First-principles data

- NbHf2Ge2 in P4/mbm: r2SCAN meta-GGA mean interband ε2 from 800 to 2500 nm 29
- CoCaPN in P4/nmm: r2SCAN meta-GGA mean interband ε2 from 800 to 2500 nm 6.4
- Sc2NiP2 in P63/mmc: r2SCAN meta-GGA mean interband ε2 from 800 to 2500 nm 19
- Ag2Ba2Br in R-3m: r2SCAN+rVV10 mean interband ε2 from 800 to 2500 nm 12
- PdNiSc2 in P4/mmm: r2SCAN meta-GGA mean interband ε2 from 800 to 2500 nm 15
- Ga4MgSr2Ge3 in P-4m2: r2SCAN meta-GGA mean interband ε2 from 800 to 2500 nm 33
- kappa-phase Re4Zr9B: r2SCAN meta-GGA mean interband ε2 from 800 to 2500 nm 46
- Ca6Pt5Ag in Cmmm: r2SCAN meta-GGA mean interband ε2 from 800 to 2500 nm 40
- Ta4NiAl in P4/mcc: r2SCAN meta-GGA mean interband ε2 from 800 to 2500 nm 42
- MgCrSe2 in P4/mmm: r2SCAN meta-GGA mean interband ε2 from 800 to 2500 nm 7.6
- PdRhZr in Cmmm: r2SCAN meta-GGA mean interband ε2 from 800 to 2500 nm 25
- Bi3AgZr5 in P63/mcm: r2SCAN meta-GGA mean interband ε2 from 800 to 2500 nm 36
- Au7Zn2Al2 in Imm2: r2SCAN meta-GGA mean interband ε2 from 800 to 2500 nm 53
- BaSrAl2 in Amm2: r2SCAN meta-GGA mean interband ε2 from 800 to 2500 nm 18
- ZnRh5Zr2B2 in P4/mbm: r2SCAN meta-GGA mean interband ε2 from 800 to 2500 nm 37
- Y2CBi in P63/mmc: r2SCAN meta-GGA mean interband ε2 from 800 to 2500 nm 20